HSE06 at r²SCAN's lattice gives Zr on Si's site next to interstitial O in alpha-quartz SiO2 (P3221) (charge -2, C1 symmetry) (remark: further local modes may be missing) a bond length r(O–Si) in the defect centre of 1.695 Å.